Calculated properties

Ga7AlP7As in Cm, #8, point defect Sb_P (site 1 of 7), 1/14 substitution / r2SCAN meta-GGA / substitution energy: 1.18 eV
AgInGeO4 in I-4, #82 / SOGGA / electron effective mass: 0.26 electron masses